DFT results

ZnHgS2 (space group P-4m2) | WC (remark: doubtful: it includes the strain energy of another functional's geometry) | energy of mixing from ZnS and HgS in the F-43m structure 18.43 meV/atom